SiH2I2 adsorbed on the Si-terminated (10-11) surface of hexagonal MoSi2
functional: optB88-vdW//rev-vdW-DF2
remark: the same calculation in rev-vdW-DF2 missed its lab check on binding energies
Gibbs adsorption energy within the harmonic approximation at 200 °C and 10 Pa: 0.55 eV
Gibbs adsorption energy within the harmonic approximation at 300 °C and 10 Pa: 0.81 eV
Gibbs adsorption energy within the harmonic approximation at 400 °C and 10 Pa: 1.06 eV

SiClI3 adsorbed on the Si-terminated C54 TiSi2(111) surface
functional: optB88-vdW//rev-vdW-DF2
remark: the same calculation in rev-vdW-DF2 missed its lab check on binding energies
Gibbs adsorption energy within the harmonic approximation at 200 °C and 10 Pa: 0.54 eV
Gibbs adsorption energy within the harmonic approximation at 300 °C and 10 Pa: 0.80 eV
Gibbs adsorption energy within the harmonic approximation at 400 °C and 10 Pa: 1.07 eV